DFT results

| Compound | Space group | Case | Functional | Remark | Magnetic moment [μB per atom] |
|---|---|---|---|---|---|
| hexagonal AsHf6MnP | P-6 | - | DFT-HSE06 | - | 0.32 |
| Fe2CoNi4 | I4/mmm | (110) surface, 7.0 Å film | DFT-PBEsol | - | 1.37 |
| NaCl-type GdP | - | (001) surface, 11.3 Å thick | DFT (LDA) | - | 3.51 |
| orthorhombic chromium zirconium tantalum carbide (CrZrTaC3) | Imm2 | (010) surface, 8.9 Å thick | WC | - | 0.33 |
| Ti2PdCu2Zn2 | R-3m | (10-11) surface, 10.8 Å film | DFT-HSE06 | - | 0.36 |
| hexagonal zirconium iron boride (ZrFe3B2) | P6/mmm | - | DFT-r2SCAN | - | 0.73 |
| CoSeBr | Pmmn | sheet, 2 layers | HISS | doubtful: the run may have ended in a false, metastable or unconverged electronic or spin state | 0.03 |
| orthorhombic intermetallic CoNi2Cu4 | Immm | - | DFT-r2SCAN | - | 0.37 |